First-principles data

crystal & symmetry & case & method & electronic DOS in a window of about ±0.4 eV centered on the Fermi energy [states/eV per atom] \\
\hline
BaCa & R-3m & neutral N interstitial, 32-atom cell & r²SCAN & 1.336 \\
rhombohedral Rh₄NiSi₂ & R3̄m, no. 166 & - & HSE12s & 0.501 \\
rock-salt zirconium nitride & - & substitutional H impurity at the N site, substitution level 1/16 & r2SCAN+rVV10 & 0.306 \\
trigonal Sc₆RhTe₂ & P31m, no. 157 & neutral antisite Sc on the Te sublattice, 27-atom host supercell & HSE06 & 0.688 \\